DFT results

scission of surface-bound CH2C(C)O into surface-bound CH2 and CCO on Ru(0001); r²SCAN+rVV10//rev-vdW-DF2 (remark: not checked against measurements); energy change of the surface reaction, each species adsorbed on its own -0.24 eV
bare Ir(111), reaction AlHMe2 → AlMe2* + H* (dissociative adsorption), 1.02 nm² cell; rev-vdW-DF2//r²SCAN+rVV10 (remark: not checked against measurements); product energy referenced to the separated reactants, at the energetically preferred site found -3.10 eV
Si(100)-(2×1), with one F on each dimer atom, etch step (*Si)SiF3 → *SiF + SiF2(g) (SiF2 leaving; once the site has reacted with 2 F2; Ge in place of one of the site's Si neighbours), 1.18 nm² cell; RPBE//r²SCAN+rVV10 (remark: r2SCAN+rVV10 missed its lab check on desorption); reaction energy to the separated products 1.41 eV; desorption energy (E_des) of the gas-phase product -0.33 eV
a-Al2O3 with a surface OH coverage of 7.2 per nm², reaction O-H* + SiH4 → O-SiH3* + H2, 1.11 nm² of surface per supercell; r²SCAN+rVV10 (remark: not checked against measurements; one patch of a glass that a learned potential made; other bonds change too; the slab has a lower form); reaction energy with the products still adsorbed, referenced to the separated reactants -0.75 eV; E(separated products) − E(separated reactants) -0.61 eV; product desorption energy 0.14 eV
a-SiO2 with a surface OH coverage of 4.1 per nm², reaction [C6H4N3]* + Ru(EtCp)2 → EtCp* + [C6H4N3]Ru(EtCp) (Ru(EtCp)2 = bis(ethylcyclopentadienyl)ruthenium) at a full inhibitor layer of benzotriazole (bound by benzotriazole + OH* → C6H4N3* + H2O; 2.1 per nm²), 1.45 nm² of surface per supercell; HSE06-D3(BJ)//r²SCAN+rVV10 (remark: not checked against measurements; one patch of a glass that a learned potential made; the slab has a lower form); E(separated products) − E(separated reactants) 2.87 eV
rearrangement of Ti(NH3)I2* into Ti(NH2)(HI)I* on the N/Ti termination of TiN(100); r²SCAN+rVV10//rev-vdW-DF2 (remark: this method puts whole depositions too far uphill); energy change of the surface reaction, each species adsorbed on its own 1.29 eV
a-TiO2 with a surface OH coverage of 4.1 per nm², reaction O-H* + HfCp2Me2 → O-Hf(C5H5)Me2* + CpH (HfCp2Me2 = bis(cyclopentadienyl)dimethylhafnium), 1.46 nm² of surface per supercell; rev-vdW-DF2//r²SCAN+rVV10 (remark: not checked against measurements; one patch of a glass that a learned potential made); reaction energy with the products still adsorbed, referenced to the separated reactants -1.16 eV; E(separated products) − E(separated reactants) -0.58 eV; reaction energy between isolated reactants and isolated products, surface annealed -0.68 eV; product desorption energy 0.58 eV
reaction CuI* + H* → Cu* + HI* on Al-terminated θ-CuAl2(001); r²SCAN+rVV10//rev-vdW-DF2 (remark: this method puts whole depositions too far uphill; the surface itself rearranges); energy change of the surface reaction, each species adsorbed on its own 1.66 eV
a-SiCN:H with 39 at.% H (modeled as Si36N22C28H54), reaction Si-N + H2O → Si-OH + H-N of one molecule with one Si-N bond, one representative reaction site, r(Si–N) = 1.72 Å, first shell of attacked Si: 3 N + 1 C, of leaving N: 1 H + 2 Si, at 118° and 128° from the N–Si bond; r²SCAN on r²SCAN+rVV10 geometries (remark: the same calculation in r2SCAN+rVV10 missed its lab check on reaction energies; the glass is a bond-switching model); energy of reaction from the separated gas molecule and glass, negative when energetically favored 0.62 eV
the reaction MoH2Cp2* + H* → MoH2(Cp)* + CpH* on Si-terminated tetragonal MoSi2(112); rev-vdW-DF2 (remark: this method puts whole depositions too far uphill); energy change of the surface reaction, each species adsorbed on its own -1.67 eV
Rh(CH3)(CO)2* + H* → Rh(CO)2* + CH4* on Rh(211); r²SCAN+rVV10//rev-vdW-DF2 (remark: this method puts whole depositions too far uphill; the slab's lower magnetic state isn't used); energy change of the surface reaction, each species adsorbed on its own 0.07 eV
CH3NH2* → CH3* + NH2* on Si-terminated CoSi2(111); RPBE//rev-vdW-DF2 (remark: not checked against measurements); energy change of the surface reaction, each species adsorbed on its own -0.52 eV
bare Mo(110) surface, reaction MoO2Cl2 → MoO2Cl2* (between the inhibitors) at a full inhibitor layer of ethanol (bound by EtOH → C2H5O* + ½ H2; 5.9 per nm²), 1.54 nm² of surface per supercell; r²SCAN+rVV10 (remark: not checked against measurements; the inhibitors move aside, over an unknown barrier); reaction energy with the products still adsorbed, referenced to the separated reactants -3.47 eV
the reaction MoO(OH)* + H* → MoO* + H2O* on Mo/N-terminated β-Mo2N(001); rev-vdW-DF2 (remark: this method puts whole depositions too far uphill); energy change of the surface reaction, each species adsorbed on its own 2.01 eV
carbon-bridged OSG (SiCOH) with bridging CH2:O = 1:3 (model Si32C16O48H32), reaction Si-C + HF → Si-F + H-C of one molecule with one Si-C bond, for one representative 1.86 Å Si–C bond, attacked Si coordinated by 2 O and 2 C, leaving C by 2 H and 2 Si, at 107°, 110° and 115° to the breaking bond; r²SCAN on r²SCAN+rVV10 geometries (remark: the same calculation in r2SCAN+rVV10 missed its lab check on reaction energies; the glass is a bond-switching model); energy of reaction from the separated gas molecule and glass, negative when energetically favored -0.48 eV
bare Cu(111), reaction [C6H13S]* + HfCl4 → Cl* + [C6H13S]HfCl3 at a full inhibitor layer of hexanethiol (bound by HexSH → C6H13S* + ½ H2; 6.1 per nm²), less one molecule per cell,, 1.48 nm² cell; rev-vdW-DF2//r²SCAN+rVV10 (remark: not checked against measurements); E(separated products) − E(separated reactants) 1.12 eV
Si0.5Ge0.5(100)-(2×1), with one H on each dimer atom, etch step (*Si)Si(OH)3 + H2O(g) + H2O(g) → *SiH + H2O(g) + Si(OH)4(g) (H2O breaking the last Si-Si back bond, with a second H2O as the proton's relay; once the site has reacted with 2 H2O), at the Si that starts bonded to O at 1.63, O at 1.64, O at 1.65 and Si at 2.36 Å, whose 2.36 Å bond breaks, 1.22 nm² cell; HSE06-D3(BJ)//r²SCAN+rVV10 with a CCSD(T) cluster correction (remark: not checked against measurements; may include the relief of strain in an etched pit; one random arrangement of the alloy); net energy change from isolated reactants to isolated products -1.14 eV; reaction energy from separated reactants to adsorbed products -1.89 eV; total desorption energy of the two gaseous products 0.75 eV
amorphous Si3N4 with 4.3 NH2 and 4.3 NH per nm², reaction N-H* + Mo(MeCp)(CO)2(NO) → N-Mo(CO)2(NO)* + MeCpH (Mo(MeCp)(CO)2(NO) = dicarbonyl(methylcyclopentadienyl)(nitrosyl)molybdenum) at a full inhibitor layer of acetylacetone (enol) (bound by Hacac + NH2* → C5H7O2* + NH3; 3.4 per nm²), less one molecule per cell,, 1.16 nm² cell; r²SCAN+rVV10 (remark: not checked against measurements; its edge-sharing tetrahedra may be unusually reactive; one patch of a glass that a learned potential made; the separated products may be too high; the slab has a lower form); E(separated products) − E(separated reactants) 1.97 eV
bare Pt(111) surface, reaction HfCl4 → HfCl3* + Cl* at a full inhibitor layer of aniline (bound by aniline → aniline*; 1.8 per nm²), 1.67 nm² of surface per supercell; rev-vdW-DF2//r²SCAN+rVV10 (remark: not checked against measurements); reaction energy with the products still adsorbed, referenced to the separated reactants -1.60 eV
Cu2O(100) with 5.6 bridging OH per nm² (a model of copper's native oxide), reaction [C2H3O2]* + Ru(EtCp)2 → EtCp* + [C2H3O2]Ru(EtCp)* (Ru(EtCp)2 = bis(ethylcyclopentadienyl)ruthenium) at a full inhibitor layer of acetic acid (bound by AcOH + OH* → C2H3O2* + H2O; 5.6 per nm²), 1.43 nm² cell; r²SCAN+rVV10 (remark: not checked against measurements; a surface atom is drawn up, over an unknown barrier); reaction energy with the products still adsorbed, referenced to the separated reactants 3.33 eV
reaction Al(CH3CH(CH3)O)(N(CH3)2)2* → Al(N(CH3)2)2* + CH3CH(CH3)O* on Al-terminated Al3Ti(110); r²SCAN+rVV10//rev-vdW-DF2 (remark: this method puts whole depositions too far uphill); energy change of the surface reaction, each species adsorbed on its own 0.05 eV
reaction AlCpCl2* → AlCpCl* + Cl* on Al/Co-terminated CoAl(110); optB88-vdW//rev-vdW-DF2 (remark: this method puts whole depositions too far uphill); energy change of the surface reaction, each species adsorbed on its own -0.09 eV
WO2Cl2* + Si* → WO2Cl* + SiCl* on W(110); r²SCAN+rVV10//rev-vdW-DF2 (remark: this method puts whole depositions too far uphill; a pose with a barely broken bond is lower); energy change of the surface reaction, each species adsorbed on its own 0.00 eV
amorphous WO3, OH coverage 4.1 nm⁻² (native WOx model), reaction Hf(NMe2)4 → HfC8H24N4(H2)* (in which the surface's O-H bond parts, with what it took from the surface in brackets; Hf(NMe2)4 = tetrakis(dimethylamido)hafnium) at a full inhibitor layer of (dimethylamino)trimethylsilane (bound by SiMe3(NMe2) + H* → SiC3H9* + C2H7N; 2.7 per nm²), 1.46 nm² of surface per supercell; HSE06-D3(BJ)//r²SCAN+rVV10 (remark: not checked against measurements; one patch of a glass that a learned potential made); reaction energy with the products still adsorbed, referenced to the separated reactants 1.28 eV
PSG with a 1:8 P:Si atomic ratio (modeled as Si32P4O74), reaction P-O + HF → P-F + H-O of one molecule with one P-O bond, attack on the P of an PO4 unit at one 1.58 Å bond chosen for a low saddle point, leaving O shared by 2 P with a bridging angle of 132°; r²SCAN+rVV10 (remark: this method missed its lab check on reaction energies; the glass is a bond-switching model); energy of reaction from the separated gas molecule and glass, negative when energetically favored -0.46 eV
the reaction SiH3SiH2* → SiH3* + SiH2* on Si-terminated NiSi2(111); rev-vdW-DF2 (remark: not checked against measurements); energy change of the surface reaction, each species adsorbed on its own -0.25 eV
the reaction NH2* → NH* + H* on Si-terminated NbSi2(10-12); optB88-vdW//rev-vdW-DF2 (remark: not checked against measurements; the surface itself rearranges); energy change of the surface reaction, each species adsorbed on its own -0.27 eV
amorphous InGaZnO4 surface with 6.9 OH nm⁻², etch step *Ga + *OH + HF(g) + NH3(g) → *Ga-F + H2O(g) + NH3(g) (HF turning OH into H2O, with NH3 as the proton's relay, with its F going to Ga), periodic surface cell, 1.16 nm² in area; RPBE//r²SCAN+rVV10 (remark: not checked against measurements; one patch of a glass that a learned potential made; the product is barely a minimum; the surface is metastable, as it has a lower form); reaction energy from the separated reactants to the adsorbed products, before desorption -0.59 eV; total desorption energy of both gaseous products 0.06 eV
the reaction SiF3CH3* → SiF2CH3* + F* on Si-terminated C54-TiSi2(111); RPBE//rev-vdW-DF2 (remark: not checked against measurements); energy change of the surface reaction, each species adsorbed on its own 0.42 eV
ScCp2Cl* + AlH(CH3)2* → ScCp2* + AlH(CH3)2Cl* on the Al/Sc-terminated Al3Sc(111) surface; rev-vdW-DF2 (remark: this method puts whole depositions too far uphill); energy change of the surface reaction, each species adsorbed on its own 0.09 eV
H-passivated 4H-SiC(0001) with one H atom per top-layer Si, reaction Si-H* + MoOCl4 → Si-Cl* + MoHOCl3, 0.98 nm² of surface per supercell; r²SCAN+rVV10 (remark: not checked against measurements; on the hexagonally stacked one of this polytype's two terraces); reaction energy with the products still adsorbed, referenced to the separated reactants -0.73 eV; E(separated products) − E(separated reactants) -0.35 eV; product desorption energy 0.37 eV
RhCl(PF3)2* -> Rh(PF3)2* + Cl* on RhSi(011) with the MnP structure, Si-terminated, in the b < a < c setting; RPBE//rev-vdW-DF2 (remark: this method puts whole depositions too far uphill); energy change of the surface reaction, each species adsorbed on its own -0.41 eV